Computed values

| formula | symmetry | method | result |
|---|---|---|---|
| orthorhombic CaAlSiO4(OH) | P212121, orthorhombic | DFT (r2SCAN) | elastic constant (C44) 83.3 GPa; elastic constant (C55) 95.7 GPa; elastic constant (C66) 78.1 GPa |
| monoclinic AgBS2 | P21, monoclinic | DFT (r2SCAN) | elastic constant (C11) 40.8 GPa; elastic constant (C12) 26.9 GPa; elastic constant (C13) 29.7 GPa; elastic constant (C22) 33.7 GPa; elastic constant (C23) 28.5 GPa; elastic constant (C33) 111 GPa |
| HfSnTe4 | Cmc21 | r2SCAN+rVV10 and r2SCAN | elastic constant (C44) 13.2 GPa; elastic constant (C55) 20.1 GPa; elastic constant (C66) 15.4 GPa |
| monoclinic BaSnS2 | Pm, monoclinic | r2SCAN+rVV10 and r2SCAN | elastic constant (C44) 30.3 GPa; elastic constant (C55) 17.0 GPa; elastic constant (C66) 38.2 GPa; elastic constant (C15) -9.1 GPa; elastic constant (C25) -0.4 GPa; elastic constant (C35) -3.7 GPa |
| monoclinic AgGaTeS | Cc, monoclinic | r2SCAN+rVV10 and r2SCAN | elastic constant (C11) 84.0 GPa; elastic constant (C12) 40.1 GPa; elastic constant (C13) 49.8 GPa; elastic constant (C22) 87.1 GPa; elastic constant (C23) 52.8 GPa; elastic constant (C33) 68.4 GPa |
| tetragonal silicon(IV) sulfide | I-42d, tetragonal | DFT (r2SCAN) | elastic constant (C11) 59.0 GPa; elastic constant (C12) -2.4 GPa; elastic constant (C13) 29.2 GPa; elastic constant (C33) 55.0 GPa; elastic constant (C44) 36.3 GPa; elastic constant (C66) 17.4 GPa |
| rhombohedral KZn4Sb3O12 | R3, rhombohedral | DFT (r2SCAN) | elastic constant (C11) 199 GPa; elastic constant (C12) 103 GPa; elastic constant (C13) 84.5 GPa; elastic constant (C33) 206 GPa; elastic constant (C44) 54.2 GPa; elastic constant (C14) -2.7 GPa |
| low-temperature 2H-barium manganese trioxide | - | r2SCAN+U and HSE06 | elastic constant (C11) 154 GPa; elastic constant (C12) 57.9 GPa; elastic constant (C13) 13.0 GPa; elastic constant (C33) 200 GPa; elastic constant (C44) 13.8 GPa |
| CaCoTeO6 | C2 | r2SCAN+U and HSE06 | elastic constant (C46) -14.8 GPa |
| CsLaP4O12 | P21 | DFT (r2SCAN) | elastic constant (C44) 30.5 GPa; elastic constant (C55) 21.4 GPa; elastic constant (C66) 24.3 GPa; elastic constant (C15) 2.5 GPa; elastic constant (C25) 7.5 GPa; elastic constant (C35) -0.9 GPa |
| rhombohedral Bi3InSe6 | R3m, rhombohedral | r2SCAN+rVV10 and r2SCAN | elastic constant (C11) 76.3 GPa; elastic constant (C12) 38.1 GPa; elastic constant (C13) 19.3 GPa; elastic constant (C33) 35.6 GPa; elastic constant (C44) 12.8 GPa; elastic constant (C14) 1.2 GPa |
| SrZnOS | P63mc | DFT (r2SCAN) | elastic constant (C11) 122 GPa; elastic constant (C12) 54.2 GPa; elastic constant (C13) 47.3 GPa; elastic constant (C33) 96.5 GPa; elastic constant (C44) 35.6 GPa |
| La2Bi2Ti3O12 | Fmm2 | DFT (r2SCAN) | elastic constant (C44) 74.2 GPa; elastic constant (C55) 80.7 GPa; elastic constant (C66) 47.9 GPa |
| monoclinic LaSnF7 | P21, monoclinic | DFT (r2SCAN) | elastic constant (C44) 19.4 GPa; elastic constant (C55) 20.0 GPa; elastic constant (C66) 63.3 GPa; elastic constant (C15) 9.4 GPa; elastic constant (C25) 11.3 GPa; elastic constant (C35) -5.3 GPa |
| orthorhombic Ca2LaTaN4 | Pmn21, orthorhombic | DFT (r2SCAN) | elastic constant (C44) 56.3 GPa; elastic constant (C55) 58.3 GPa; elastic constant (C66) 20.8 GPa |
| orthorhombic Sr2LaCu2GaO7 | Ima2, orthorhombic | r2SCAN and HSE06 | elastic constant (C44) 62.2 GPa; elastic constant (C55) 51.2 GPa; elastic constant (C66) 56.5 GPa |
| monoclinic Sr3B6O11F2 | P21, monoclinic | DFT (r2SCAN) | elastic constant (C11) 173 GPa; elastic constant (C12) 43.7 GPa; elastic constant (C13) 82.3 GPa; elastic constant (C22) 219 GPa; elastic constant (C23) 67.5 GPa; elastic constant (C33) 96.7 GPa |
| monoclinic Ge2Ta2O8(SO4) | Cc, monoclinic | DFT (r2SCAN) | elastic constant (C46) -11.0 GPa |
| tetragonal CuMg2GaSe4 | I-42m, tetragonal | DFT (r2SCAN) | elastic constant (C11) 74.5 GPa; elastic constant (C12) 49.0 GPa; elastic constant (C13) 48.6 GPa; elastic constant (C33) 79.4 GPa; elastic constant (C44) 28.9 GPa; elastic constant (C66) 34.0 GPa |
| orthorhombic CuC6N2H4SCl | Ima2, orthorhombic | r2SCAN+rVV10 and r2SCAN | elastic constant (C44) 6.3 GPa; elastic constant (C55) 3.5 GPa; elastic constant (C66) 1.6 GPa |
| In2Te3 | I41md | r2SCAN+rVV10 and r2SCAN | elastic constant (C11) 38.1 GPa; elastic constant (C12) 9.9 GPa; elastic constant (C13) 5.8 GPa; elastic constant (C33) 23.1 GPa; elastic constant (C44) 10.3 GPa; elastic constant (C66) 1.6 GPa |
| orthorhombic SrSi6N8 | Imm2, orthorhombic | DFT (r2SCAN) | elastic constant (C44) 84.9 GPa; elastic constant (C55) 132 GPa; elastic constant (C66) 93.5 GPa |
| rhombohedral YInTeS | R3m, rhombohedral | r2SCAN+rVV10 and r2SCAN | elastic constant (C11) 65.2 GPa; elastic constant (C12) 23.2 GPa; elastic constant (C13) 21.2 GPa; elastic constant (C33) 36.1 GPa; elastic constant (C44) 15.1 GPa; elastic constant (C14) -1.3 GPa |
| orthorhombic Ba2SrBi2 | Cmc21, orthorhombic | r2SCAN+rVV10 and r2SCAN | elastic constant (C11) 49.9 GPa; elastic constant (C12) 20.8 GPa; elastic constant (C13) 20.0 GPa; elastic constant (C22) 40.5 GPa; elastic constant (C23) 17.4 GPa; elastic constant (C33) 15.8 GPa |
| MgCdTe2 | Pm | r2SCAN+rVV10 and r2SCAN | elastic constant (C46) -2.3 GPa |
| monoclinic ZnGeAsP | Cc, monoclinic | DFT (r2SCAN) | elastic constant (C44) 64.0 GPa; elastic constant (C55) 64.0 GPa; elastic constant (C66) 35.0 GPa; elastic constant (C15) -0.4 GPa; elastic constant (C25) 0.9 GPa; elastic constant (C35) -0.6 GPa |
| tetragonal MgMn3Te4 | P-4m2, tetragonal | r2SCAN+rVV10 and PBEsol+U | elastic constant (C11) 59.9 GPa; elastic constant (C12) 27.4 GPa; elastic constant (C13) 36.6 GPa; elastic constant (C33) 51.8 GPa; elastic constant (C44) 16.4 GPa; elastic constant (C66) 7.7 GPa |
| monoclinic Sn(BF4)F | Cc, monoclinic | r2SCAN+rVV10 and r2SCAN | elastic constant (C11) 74.0 GPa; elastic constant (C12) 16.4 GPa; elastic constant (C13) 18.5 GPa; elastic constant (C22) 22.3 GPa; elastic constant (C23) 12.3 GPa; elastic constant (C33) 23.0 GPa |
| orthorhombic La3FeO6 | Cmc21, orthorhombic | r2SCAN+U and HSE06 | elastic constant (C44) 44.4 GPa; elastic constant (C55) 39.5 GPa; elastic constant (C66) 36.1 GPa |
| Y2Cu2O2SeS | P4mm | DFT (r2SCAN) | elastic constant (C11) 199 GPa; elastic constant (C12) 51.9 GPa; elastic constant (C13) 60.8 GPa; elastic constant (C33) 124 GPa; elastic constant (C44) 26.9 GPa; elastic constant (C66) 50.6 GPa |
| monoclinic Pb2NbO2(SeO3)2Cl | P21, monoclinic | DFT (r2SCAN) | elastic constant (C46) 10.0 GPa |
| orthorhombic Cu2HgSiSe2S2 | Fmm2, orthorhombic | DFT (r2SCAN) | elastic constant (C44) 34.6 GPa; elastic constant (C55) 35.3 GPa; elastic constant (C66) 17.4 GPa |